Relaxed structures from a DFT study of Fe on Si's site at the 90° Shockley partial in Si (Fd-3m)

They can include metastable forms and reference structures, such as a clean host or a free molecule. Learned potentials proposed many of the starting structures, and made any amorphous part.

The defect in the dipole's cell (FeSi575, charge -1, net moment 3 μB), relaxed in r2SCAN:
576
Lattice="18.8433 -18.9121 -0.0004 21.0148 18.9121 -0.0003 0 0 15.3992" pbc="T T T"
Si 16.432 -13.006 0.033
Si 23.078 -12.993 0.041
Si 18.651 -12.214 0.031
Si 25.251 -12.159 0.036
Si 11.927 -9.851 0.025
Si 7.474 -6.652 0.046
Si 9.706 -5.784 0.042
Si 30.723 3.373 0.039
Si 30.707 5.79 0.047
Si 32.936 6.661 0.036
Si 26.257 9.057 0
Si 28.496 9.861 0.029
Si 15.161 12.164 0.029
Si 21.749 12.211 0.029
Si 17.328 13.007 0.025
Si 23.965 12.999 0.041
Si 20.995 -16.153 0.089
Si 16.506 -15.373 0.065
Si 9.696 -3.368 0.063
Si 31.762 -2.828 0.122
Si 5.059 -2.746 0.099
Si 37.798 -0.402 0.1
Si 35.454 0.358 0.072
Si 35.294 2.738 0.051
Si 8.645 2.897 0.126
Si 4.33 3.567 0.094
Si 17.213 15.362 0.062
Si 23.862 15.359 0.078
Si 19.389 16.167 0.069
Si 2.462 0.401 0.173
Si 4.724 -0.392 0.251
Si 9.09 0.619 0.528
Si 31.135 -0.586 0.617
Si 11.363 0.627 1.421
Si 28.96 -0.662 1.571
Si 15.754 -0.396 1.694
Si 24.664 0.41 1.747
Si 26.401 -3.62 1.833
Si 13.153 -3.472 1.822
Si 19.91 -3.542 1.834
Si 28.601 -2.946 1.826
Si 15.456 -2.741 1.821
Si 22.147 -2.736 1.83
Si 22.412 -0.384 1.783
Si 18.02 0.391 1.76
Si 18.293 2.74 1.819
Si 24.972 2.755 1.845
Si 11.776 2.909 1.783
Si 20.53 3.545 1.835
Si 13.992 3.593 1.804
Si 14.053 5.931 1.844
Si 21.938 -9.855 1.918
Si 15.292 -9.841 1.922
Si 28.52 -9.798 1.87
Si 17.524 -9.057 1.913
Si 24.133 -9.051 1.911
Si 30.741 -6.794 1.874
Si 17.563 -6.693 1.875
Si 24.153 -6.711 1.876
Si 13.087 -5.852 1.876
Si 19.797 -5.901 1.87
Si 26.354 -5.949 1.858
Si 27.269 3.495 1.855
Si 20.636 5.905 1.868
Si 27.336 5.872 1.897
Si 16.261 6.698 1.865
Si 22.869 6.697 1.88
Si 9.684 6.798 1.861
Si 16.281 9.042 1.902
Si 22.9 9.061 1.914
Si 11.905 9.804 1.872
Si 25.131 9.848 1.928
Si 18.475 9.853 1.91
Si 18.433 12.209 1.943
Si 17.662 -16.15 1.993
Si 19.866 -15.359 2.001
Si 13.081 -13.021 1.964
Si 19.771 -13.003 1.961
Si 15.307 -12.213 1.955
Si 21.97 -12.208 1.958
Si 10.813 -9.022 1.952
Si 10.828 -6.618 1.955
Si 32.913 -5.972 1.957
Si 6.317 -5.883 1.975
Si 32.849 -3.636 2.014
Si 6.242 -3.511 2.01
Si 34.975 -2.752 2.008
Si 8.464 -2.647 2.023
Si 38.923 0.395 2.028
Si 31.935 2.665 2.017
Si 5.433 2.77 2.028
Si 34.157 3.516 1.99
Si 7.563 3.66 2.037
Si 7.505 5.992 1.967
Si 29.594 6.638 1.958
Si 29.607 9.04 1.959
Si 25.105 12.219 1.959
Si 20.629 13.007 1.955
Si 20.516 15.366 1.989
Si 22.715 16.154 2.003
Si 1.349 -0.402 2.065
Si 34.549 -0.41 2.127
Si 5.802 0.423 2.194
Si 8.082 -0.31 2.385
Si 32.276 0.33 2.399
Si 12.381 -0.303 3.419
Si 28.01 0.309 3.523
Si 14.679 0.404 3.596
Si 25.419 -2.747 3.75
Si 12.029 -2.644 3.739
Si 19.09 -0.401 3.7
Si 25.732 -0.399 3.651
Si 21.343 0.408 3.715
Si 15.001 2.748 3.722
Si 17.227 3.531 3.747
Si 10.771 3.757 3.734
Si 18.635 -9.844 3.844
Si 25.223 -9.829 3.84
Si 20.85 -9.052 3.838
Si 27.421 -9.054 3.798
Si 14.168 -9.048 3.843
Si 14.201 -6.666 3.805
Si 20.885 -6.693 3.802
Si 27.425 -6.735 3.785
Si 29.645 -6.059 3.788
Si 16.456 -5.902 3.795
Si 23.098 -5.891 3.797
Si 29.643 -3.756 3.762
Si 16.559 -3.539 3.753
Si 23.2 -3.534 3.765
Si 18.823 -2.752 3.757
Si 28.392 2.658 3.768
Si 21.613 2.759 3.762
Si 23.872 3.55 3.772
Si 17.329 5.887 3.784
Si 23.972 5.913 3.807
Si 10.778 6.062 3.774
Si 12.999 6.735 3.775
Si 19.543 6.694 3.797
Si 26.225 6.684 3.822
Si 13.003 9.055 3.797
Si 19.573 9.053 3.829
Si 15.199 9.832 3.83
Si 21.787 9.849 3.842
Si 20.993 -16.153 3.931
Si 16.541 -15.352 3.92
Si 16.448 -12.991 3.884
Si 23.076 -12.994 3.889
Si 18.663 -12.205 3.882
Si 25.25 -12.162 3.886
Si 11.928 -9.848 3.875
Si 7.473 -6.648 3.897
Si 9.706 -5.783 3.892
Si 9.696 -3.367 3.913
Si 5.061 -2.744 3.942
Si 35.343 2.761 3.924
Si 30.724 3.384 3.916
Si 4.328 3.565 3.941
Si 30.711 5.801 3.895
Si 32.945 6.664 3.888
Si 26.254 9.063 3.854
Si 28.493 9.867 3.881
Si 15.168 12.167 3.871
Si 21.751 12.211 3.872
Si 17.34 13.002 3.876
Si 23.966 13 3.886
Si 17.238 15.356 3.919
Si 23.864 15.361 3.921
Si 19.412 16.163 3.927
Si 31.769 -2.877 3.956
Si 37.917 -0.393 3.997
Si 2.455 0.401 3.993
Si 35.653 0.401 4.022
Si 8.644 2.897 3.975
Si 4.719 -0.39 4.081
Si 31.322 -0.603 4.4
Si 9.087 0.619 4.378
Si 11.359 0.627 5.271
Si 29.072 -0.616 5.352
Si 15.757 -0.396 5.55
Si 22.425 -0.386 5.637
Si 18.024 0.391 5.623
Si 24.685 0.404 5.601
Si 11.774 2.909 5.633
Si 28.52 -9.801 5.72
Si 30.74 -6.793 5.72
Si 17.563 -6.691 5.727
Si 24.168 -6.694 5.726
Si 13.088 -5.851 5.726
Si 19.796 -5.9 5.723
Si 26.374 -5.926 5.707
Si 26.438 -3.588 5.678
Si 13.154 -3.471 5.673
Si 19.907 -3.541 5.689
Si 28.652 -2.902 5.666
Si 15.458 -2.741 5.673
Si 22.143 -2.736 5.688
Si 18.292 2.741 5.673
Si 24.979 2.752 5.692
Si 20.529 3.546 5.691
Si 27.28 3.486 5.701
Si 13.99 3.593 5.655
Si 14.053 5.932 5.696
Si 20.634 5.906 5.721
Si 27.34 5.868 5.742
Si 16.262 6.693 5.711
Si 22.866 6.7 5.736
Si 9.683 6.795 5.712
Si 16.286 9.034 5.744
Si 11.905 9.804 5.721
Si 17.692 -16.138 5.849
Si 13.088 -13.013 5.818
Si 19.784 -12.992 5.812
Si 15.316 -12.208 5.806
Si 21.981 -12.198 5.809
Si 15.294 -9.837 5.773
Si 21.947 -9.844 5.768
Si 17.527 -9.054 5.765
Si 10.815 -9.02 5.802
Si 24.143 -9.038 5.761
Si 10.829 -6.615 5.805
Si 32.92 -5.987 5.803
Si 6.313 -5.876 5.824
Si 34.178 3.527 5.846
Si 7.503 5.99 5.817
Si 29.597 6.639 5.808
Si 29.609 9.043 5.806
Si 22.897 9.064 5.767
Si 18.481 9.847 5.758
Si 25.128 9.851 5.781
Si 18.446 12.201 5.79
Si 25.102 12.223 5.811
Si 20.642 13 5.804
Si 20.539 15.356 5.839
Si 19.888 -15.347 5.853
Si 32.86 -3.654 5.856
Si 6.237 -3.506 5.859
Si 34.989 -2.76 5.854
Si 8.461 -2.645 5.872
Si 1.417 -0.398 5.923
Si 39.035 0.416 5.894
Si 31.958 2.659 5.874
Si 5.427 2.769 5.878
Si 7.559 3.658 5.886
Si 22.733 16.153 5.854
Si 34.623 -0.41 5.992
Si 5.784 0.42 6.041
Si 8.071 -0.308 6.232
Si 32.345 0.32 6.242
Si 12.376 -0.303 7.268
Si 28.093 0.317 7.363
Si 14.672 0.404 7.445
Si 25.793 -0.392 7.494
Si 27.424 -9.048 7.648
Si 27.431 -6.728 7.635
Si 29.651 -6.051 7.635
Si 16.459 -5.899 7.648
Si 23.109 -5.882 7.647
Si 29.66 -3.745 7.611
Si 16.563 -3.536 7.606
Si 23.219 -3.525 7.614
Si 18.828 -2.75 7.613
Si 25.443 -2.735 7.599
Si 12.026 -2.644 7.588
Si 19.111 -0.4 7.558
Si 21.378 0.404 7.58
Si 14.999 2.747 7.572
Si 28.412 2.667 7.619
Si 21.622 2.758 7.614
Si 17.223 3.536 7.599
Si 23.884 3.543 7.626
Si 10.769 3.757 7.584
Si 17.326 5.892 7.636
Si 10.777 6.062 7.625
Si 12.996 6.74 7.626
Si 19.541 6.695 7.648
Si 13.001 9.061 7.649
Si 16.459 -12.981 7.736
Si 23.079 -12.991 7.742
Si 18.673 -12.197 7.732
Si 25.252 -12.158 7.737
Si 11.932 -9.842 7.726
Si 18.643 -9.837 7.695
Si 25.227 -9.824 7.691
Si 14.172 -9.043 7.695
Si 20.858 -9.045 7.689
Si 14.203 -6.663 7.656
Si 20.894 -6.686 7.653
Si 7.47 -6.643 7.743
Si 9.704 -5.781 7.741
Si 30.721 5.811 7.743
Si 23.976 5.908 7.657
Si 26.23 6.676 7.673
Si 32.953 6.672 7.741
Si 19.572 9.053 7.681
Si 26.255 9.059 7.702
Si 15.206 9.816 7.673
Si 21.786 9.851 7.696
Si 28.491 9.873 7.725
Si 15.185 12.143 7.708
Si 21.752 12.211 7.729
Si 17.352 12.99 7.72
Si 23.966 13.001 7.741
Si 20.997 -16.15 7.79
Si 16.56 -15.341 7.771
Si 9.693 -3.365 7.762
Si 31.798 -2.904 7.802
Si 5.061 -2.744 7.799
Si 37.997 -0.391 7.824
Si 35.772 0.421 7.833
Si 35.368 2.77 7.776
Si 8.641 2.898 7.825
Si 30.741 3.394 7.765
Si 4.332 3.568 7.795
Si 17.261 15.342 7.757
Si 23.865 15.361 7.78
Si 19.432 16.158 7.768
Si 4.726 -0.389 7.949
Si 2.466 0.404 7.873
Si 31.369 -0.63 8.229
Si 9.08 0.619 8.227
Si 11.354 0.626 9.12
Si 29.143 -0.596 9.224
Si 15.751 -0.396 9.395
Si 26.459 -3.574 9.53
Si 13.152 -3.47 9.522
Si 19.924 -3.535 9.54
Si 28.674 -2.878 9.514
Si 15.454 -2.74 9.522
Si 22.167 -2.73 9.542
Si 22.488 -0.385 9.499
Si 18.016 0.393 9.464
Si 24.784 0.394 9.482
Si 18.292 2.743 9.521
Si 25 2.748 9.545
Si 11.772 2.907 9.483
Si 20.53 3.548 9.538
Si 13.989 3.592 9.504
Si 14.052 5.931 9.544
Si 15.301 -9.829 9.624
Si 21.951 -9.841 9.619
Si 28.522 -9.794 9.571
Si 17.533 -9.048 9.616
Si 24.147 -9.032 9.612
Si 30.741 -6.774 9.575
Si 17.571 -6.685 9.577
Si 24.178 -6.687 9.577
Si 32.942 -6.025 9.638
Si 19.806 -5.895 9.574
Si 26.384 -5.914 9.557
Si 13.087 -5.85 9.576
Si 27.297 3.475 9.562
Si 20.634 5.907 9.571
Si 27.347 5.861 9.593
Si 16.259 6.698 9.566
Si 22.868 6.699 9.584
Si 29.595 6.656 9.649
Si 9.684 6.801 9.563
Si 16.282 9.042 9.603
Si 22.899 9.063 9.617
Si 29.606 9.053 9.648
Si 11.903 9.819 9.574
Si 18.479 9.846 9.61
Si 25.13 9.849 9.631
Si 18.442 12.198 9.646
Si 17.682 -16.142 9.711
Si 19.881 -15.35 9.709
Si 13.102 -13.002 9.669
Si 19.782 -12.992 9.666
Si 15.325 -12.199 9.657
Si 21.981 -12.196 9.661
Si 10.815 -9.016 9.651
Si 10.828 -6.613 9.654
Si 6.315 -5.881 9.677
Si 32.908 -3.708 9.673
Si 6.239 -3.509 9.713
Si 35.018 -2.772 9.682
Si 8.462 -2.645 9.724
Si 31.982 2.694 9.719
Si 5.431 2.771 9.732
Si 34.198 3.539 9.699
Si 7.562 3.662 9.739
Si 7.505 5.994 9.669
Si 25.104 12.221 9.662
Si 20.636 13.002 9.659
Si 20.528 15.359 9.699
Si 22.724 16.154 9.712
Si 1.395 -0.398 9.795
Si 34.768 -0.405 9.765
Si 38.999 0.408 9.784
Si 5.793 0.423 9.901
Si 32.554 0.376 9.922
Si 8.076 -0.309 10.087
Si 12.375 -0.303 11.117
Si 28.314 0.279 11.35
Si 14.672 0.404 11.293
Si 12.026 -2.644 11.439
Si 19.101 -0.399 11.392
Si 25.924 -0.399 11.387
Si 21.362 0.406 11.402
Si 14.999 2.748 11.42
Si 17.223 3.536 11.447
Si 10.77 3.757 11.434
Si 18.641 -9.841 11.546
Si 25.234 -9.814 11.541
Si 14.171 -9.041 11.544
Si 20.857 -9.045 11.539
Si 27.431 -9.031 11.499
Si 14.203 -6.662 11.505
Si 20.9 -6.685 11.503
Si 27.447 -6.705 11.487
Si 29.661 -5.999 11.491
Si 16.458 -5.899 11.495
Si 23.119 -5.877 11.499
Si 29.675 -3.676 11.481
Si 16.561 -3.536 11.452
Si 23.243 -3.52 11.468
Si 18.824 -2.749 11.455
Si 25.477 -2.727 11.461
Si 28.449 2.66 11.473
Si 21.622 2.758 11.458
Si 23.886 3.544 11.469
Si 17.326 5.892 11.486
Si 23.978 5.908 11.504
Si 10.778 6.061 11.474
Si 12.997 6.737 11.473
Si 19.541 6.697 11.499
Si 26.232 6.674 11.52
Si 13 9.058 11.495
Si 19.571 9.055 11.534
Si 15.199 9.829 11.535
Si 21.786 9.85 11.545
Si 20.998 -16.15 11.643
Si 16.532 -15.357 11.627
Si 16.447 -12.993 11.59
Si 23.082 -12.987 11.592
Si 18.664 -12.203 11.585
Si 25.255 -12.151 11.587
Si 11.933 -9.838 11.573
Si 7.473 -6.65 11.596
Si 9.705 -5.783 11.592
Si 9.694 -3.367 11.613
Si 31.858 -2.928 11.589
Si 35.333 2.746 11.649
Si 30.744 3.431 11.616
Si 4.332 3.571 11.646
Si 30.72 5.827 11.569
Si 32.95 6.679 11.585
Si 26.257 9.057 11.551
Si 28.494 9.864 11.579
Si 15.167 12.162 11.584
Si 21.75 12.211 11.58
Si 17.341 12.99 11.574
Si 23.965 13 11.592
Si 17.235 15.337 11.619
Si 23.862 15.36 11.631
Si 19.406 16.16 11.63
Si 5.059 -2.745 11.651
Si 37.914 -0.396 11.716
Si 2.463 0.403 11.73
Si 8.643 2.897 11.675
Si 4.724 -0.391 11.802
Si 35.644 0.377 11.77
Si 31.913 -0.624 11.926
Si 9.085 0.618 12.079
Si 11.358 0.627 12.971
Si 15.753 -0.396 13.242
Si 29.441 -0.496 13.327
Si 22.445 -0.386 13.317
Si 18.018 0.393 13.309
Si 24.717 0.396 13.273
Si 11.774 2.909 13.333
Si 28.517 -9.801 13.419
Si 30.728 -6.792 13.418
Si 17.563 -6.693 13.425
Si 24.196 -6.67 13.427
Si 13.087 -5.851 13.425
Si 19.798 -5.901 13.42
Si 26.407 -5.881 13.412
Si 13.153 -3.471 13.371
Si 19.913 -3.541 13.382
Si 26.521 -3.53 13.39
Si 28.748 -2.781 13.414
Si 15.455 -2.741 13.37
Si 22.152 -2.734 13.379
Si 18.292 2.742 13.368
Si 24.995 2.745 13.386
Si 20.53 3.547 13.384
Si 27.297 3.472 13.401
Si 13.991 3.593 13.353
Si 14.053 5.932 13.394
Si 20.635 5.906 13.419
Si 27.348 5.856 13.439
Si 16.26 6.698 13.416
Si 22.868 6.699 13.431
Si 9.682 6.796 13.411
Si 11.899 9.805 13.417
Si 13.068 -13.034 13.513
Si 19.781 -12.993 13.514
Si 15.296 -12.218 13.505
Si 21.981 -12.193 13.51
Si 15.289 -9.844 13.472
Si 21.956 -9.836 13.468
Si 17.522 -9.057 13.464
Si 10.814 -9.021 13.502
Si 24.154 -9.021 13.462
Si 10.828 -6.617 13.504
Si 32.902 -5.988 13.515
Si 6.315 -5.882 13.526
Si 34.963 -2.761 13.53
Si 34.268 -0.48 13.528
Si 31.882 2.576 13.529
Si 34.094 3.5 13.537
Si 7.504 5.99 13.517
Si 29.603 6.632 13.503
Si 16.281 9.042 13.455
Si 29.61 9.036 13.504
Si 22.899 9.063 13.466
Si 25.131 9.848 13.479
Si 18.476 9.852 13.463
Si 18.435 12.206 13.5
Si 25.104 12.219 13.511
Si 20.632 13.002 13.509
Si 20.52 15.358 13.548
Si 17.677 -16.146 13.557
Si 19.876 -15.35 13.558
Si 32.839 -3.659 13.581
Si 6.24 -3.51 13.562
Si 8.463 -2.646 13.574
Si 1.383 -0.402 13.647
Si 38.981 0.403 13.633
Si 5.431 2.769 13.581
Si 7.561 3.659 13.588
Si 22.718 16.152 13.561
Si 5.795 0.421 13.751
Si 8.078 -0.31 13.938
Fe 31.761 0.234 13.937
Si 12.379 -0.304 14.966
Si 28.012 0.313 15.095
Si 14.675 0.404 15.142
Si 19.099 -0.401 15.24
Si 25.734 -0.39 15.208
Si 21.358 0.406 15.247
Si 27.422 -9.049 15.347
Si 20.888 -6.694 15.349
Si 27.431 -6.729 15.337
Si 29.65 -6.057 15.342
Si 16.456 -5.902 15.344
Si 23.103 -5.888 15.344
Si 29.662 -3.755 15.333
Si 16.56 -3.539 15.301
Si 23.215 -3.532 15.306
Si 18.824 -2.752 15.303
Si 25.435 -2.738 15.294
Si 12.028 -2.645 15.288
Si 15.001 2.747 15.27
Si 28.392 2.656 15.342
Si 21.62 2.757 15.306
Si 17.225 3.535 15.297
Si 23.882 3.544 15.312
Si 10.772 3.757 15.284
Si 17.327 5.891 15.336
Si 10.778 6.062 15.323
Si 12.997 6.738 15.323
Si 19.541 6.696 15.347
Si 12.999 9.058 15.344
Si 18.632 -9.85 15.392
Si 25.226 -9.825 15.39
Si 20.848 -9.054 15.386
Si 14.166 -9.049 15.393
Si 14.2 -6.667 15.354
Si 23.977 5.908 15.351
Si 26.232 6.675 15.365
Si 19.571 9.055 15.382
Si 15.196 9.831 15.384
Si 21.785 9.85 15.394
